Crystal & Symmetry & Case & Method & Volume [Å³/atom] \\
\hline
Li2PdH4 & I4/mmm & - & DFT (PBE) & 9.5 \\
Si6TaVZr & P2 & +1.5% [010] uniaxial strain & r2SCAN meta-GGA & 14.7 \\
CsKMoF6 & F-43m & +0.8% uniaxial strain along [111] & DFT-LDA & 16.9 \\
C3NbTaTi & I4mm & - & r2SCAN meta-GGA & 11.0 \\